Calculated properties

rhombohedral Pb2MgSn2Se5 (lead magnesium tin selenide) (R-3m, no. 166) was studied in DFT-PBEsol, where its N(E) within ~0.2 eV of E_F equals 0.025 states/eV per atom. Within DFT-PBEsol, HfZrFe7 (Cm) is found to have a N(E) within ~0.2 eV of E_F of 1.019 states/eV per atom, a spin polarization around the Fermi energy of -22.24 % and a largest local magnetic moment (spin contribution) of 2.125 Bohr magnetons. Ba2IrO6 (Fm-3m) (+3% biaxial strain in the (110) plane) was studied in TM, where its N(E) within ~0.2 eV of E_F equals 0.658 states/eV per atom. Within MS-PBEl, rhombohedral Mg4Au3Sn intermetallic (R-3m, no. 166) (cell parameters taken from Mg4Au3Ga) is found to have a N(E) within ~0.2 eV of E_F of 0.283 states/eV per atom. trigonal NbWMoS6 (niobium tungsten molybdenum sulfide) (P3m1, no. 156) (-1.5% strain applied along the [11-20] axis) was studied in HSE06+D3(BJ), where its N(E) within ~0.2 eV of E_F equals 0.215 states/eV per atom, its total energy per atom referenced to zero strain equals 2.659 meV/atom and its uniaxial stress (+ tensile, − compressive) equals -3.600 GPa. Within DFT-PBEsol, CrB-type MnB is found to have a N(E) within ~0.2 eV of E_F of 0.625 states/eV per atom, an average electron speed at the Fermi level of 2.648 10⁵ m/s, a spin polarization around the Fermi energy of 17.82 % and a largest local magnetic moment (spin contribution) of 1.592 Bohr magnetons. Within DFT-r2SCAN, cubic MnPt2Sb (manganese platinum antimonide) (Fm-3m, no. 225) is found to have a N(E) within ~0.2 eV of E_F of 0.447 states/eV per atom, an average electron speed at the Fermi level of 6.409 10⁵ m/s, a spin polarization around the Fermi energy of -6.11 % and a largest local magnetic moment (spin contribution) of 4.194 Bohr magnetons. Within WC, orthorhombic TaMo6 intermetallic (Fmmm, no. 69) is found to have a N(E) within ~0.2 eV of E_F of 0.525 states/eV per atom. Within optB88-vdW, trigonal PtTa2S2Se4 (P3m1, no. 156) (cell parameters taken from HfTa2S2Se4) is found to have a N(E) within ~0.2 eV of E_F of 0.777 states/eV per atom. Within DFT-r2SCAN, hexagonal Ba2AuCuAs2 (barium gold copper arsenide) (P-6m2, no. 187) is found to have a N(E) within ~0.2 eV of E_F of 0.077 states/eV per atom. monoclinic Ca2Pt2GaSn3 intermetallic (Cm, no. 8) (under an applied pressure of 0.5 GPa) was studied in HSE12s, where its N(E) within ~0.2 eV of E_F equals 0.287 states/eV per atom. tetragonal Sc2Rh4Ag2B (scandium rhodium silver boride) (I4/mmm, no. 139) (cell parameters taken from Sc2Rh4Cu2B) was studied in r²SCAN+SOC, where its N(E) within ~0.2 eV of E_F equals 0.265 states/eV per atom. Within MS0, tetragonal Ti2Pd2Co2ZnAl (P-4m2, no. 115) is found to have a N(E) within ~0.2 eV of E_F of 0.422 states/eV per atom. tetragonal CdTa2Mo intermetallic (P4/mmm, no. 123) (cell parameters taken from CdZr2Mo) was studied in vdW-DF-C09, where its N(E) within ~0.2 eV of E_F equals 0.488 states/eV per atom. Within DFT-r2SCAN, tetragonal Hf5RhNi4 intermetallic (P4/mmm, no. 123) is found to have a N(E) within ~0.2 eV of E_F of 0.813 states/eV per atom. orthorhombic ordered TiSi0.5Ge0.5 (Pmc21, no. 26) was studied in AM05, where its N(E) within ~0.2 eV of E_F equals 0.288 states/eV per atom. Within DFT-r2SCAN, orthorhombic Ru7Ag intermetallic (Fmm2, no. 42) is found to have a N(E) within ~0.2 eV of E_F of 1.020 states/eV per atom. Within DFT-PBEsol, tetragonal La2Lu2In2O (lanthanum lutetium indium oxide) (I4/mmm, no. 139) is found to have a N(E) within ~0.2 eV of E_F of 0.635 states/eV per atom, a polycrystalline shear modulus in the Voigt-Reuss-Hill approximation of 35.75 GPa, a polycrystalline Young's modulus (Hill) of 90.80 GPa, an elastic tensor component C11 of 127.0 GPa, an elastic tensor component C12 of 50.82 GPa and an elastic tensor component C13 of 32.13 GPa. tetragonal InBi intermetallic (P4/nmm, no. 129) (-1% strain applied along the [110] axis) was studied in DFT-HSE06 (remark: doubtful: the k-mesh, or the interpolation on it, may be too coarse), where its N(E) within ~0.2 eV of E_F equals 0.115 states/eV per atom. Ru2RhAl4 (R-3m) was studied in vdW-DF3-opt1, where its N(E) within ~0.2 eV of E_F equals 0.416 states/eV per atom. Within r²SCAN+rVV10, tetragonal Ag8Tl intermetallic (I4/mmm, no. 139) (remark: doubtful: the k-mesh, or the interpolation on it, may be too coarse) is found to have a N(E) within ~0.2 eV of E_F of 0.257 states/eV per atom. tetragonal Y2AuPd3 intermetallic (P4mm, no. 99) (+0.5% strain applied along the [100] axis) was studied in DFT-HSE06 (remark: doubtful), where its N(E) within ~0.2 eV of E_F equals 0.309 states/eV per atom. Within DFT-r2SCAN, orthorhombic Fe2CoPt2Ni3 intermetallic (Pmmm, no. 47) (-2.25% strain applied along the [100] axis) is found to have a N(E) within ~0.2 eV of E_F of 0.424 states/eV per atom, a spin polarization around the Fermi energy of -30.04 % and a largest local magnetic moment (spin contribution) of 3.209 Bohr magnetons. tetragonal Hg4MnSe4Te (I-4, no. 82) was studied in DFT (LDA), where its N(E) within ~0.2 eV of E_F equals 0.070 states/eV per atom, its spin polarization around the Fermi energy equals 55.23 %, its largest local magnetic moment (spin contribution) equals 3.992 Bohr magnetons, its MAE (positive for easy axis) equals -0.005 meV/atom, its MCA energy density (+ easy axis, − easy plane) equals -0.028 MJ/m³ and its μ_orb of the most magnetic element equals 0.022 Bohr magnetons. Within SCAN, monoclinic Ba2YZrO6 (barium yttrium zirconium oxide) (C2/m, no. 12) ((010) plane strained biaxially by +0.75%) is found to have a N(E) within ~0.2 eV of E_F of 1.014 states/eV per atom. Within DFT-PBEsol, orthorhombic NbRu4Al3 intermetallic (Cmmm, no. 65) ((100) plane strained biaxially by -1.6%) is found to have a N(E) within ~0.2 eV of E_F of 0.456 states/eV per atom, a total energy per atom referenced to zero strain of 9.770 meV/atom and an avg. in-plane stress (+ = tension) of -7.232 GPa. Within MS2, tetragonal BaLaSn2O6 (barium lanthanum tin oxide) (P4/mmm, no. 123) (remark: doubtful) is found to have a N(E) within ~0.2 eV of E_F of 0.482 states/eV per atom. Within rev-vdW-DF2, A7 P (R-3m, no. 166) (biaxially strained by -3% in the (0001) plane, cell otherwise fixed) is found to have a N(E) within ~0.2 eV of E_F of 0.189 states/eV per atom, an average electron speed at the Fermi level of 7.342 10⁵ m/s, a total energy per atom referenced to zero strain of 20.91 meV/atom and an avg. in-plane stress (+ = tension) of -7.114 GPa. Within DFT-PBEsol, monoclinic La3Ru2Ge3 (lanthanum ruthenium germanide) (C2/m, no. 12) ((010) plane strained biaxially by +1%) is found to have a N(E) within ~0.2 eV of E_F of 0.568 states/eV per atom, a total energy per atom referenced to zero strain of 1.963 meV/atom and an avg. in-plane stress (+ = tension) of 1.382 GPa. tetragonal ordered Hf0.8Zr0.2Co (P4/mmm, no. 123) was studied in MS-B86bl (remark: doubtful), where its N(E) within ~0.2 eV of E_F equals 0.522 states/eV per atom and its spin polarization around the Fermi energy equals 61.33 %. rhombohedral Fe2Co2Ni intermetallic (R3m, no. 160) ((0001) plane strained biaxially by -1.2%) was studied in DFT-PBEsol (remark: doubtful), where its N(E) within ~0.2 eV of E_F equals 1.187 states/eV per atom, its spin polarization around the Fermi energy equals -23.23 % and its avg. in-plane stress (+ = tension) equals -4.215 GPa. Within DFT-r2SCAN, tetragonal Pt2Ti3Al5 intermetallic (P4/mmm, no. 123) is found to have a N(E) within ~0.2 eV of E_F of 0.413 states/eV per atom.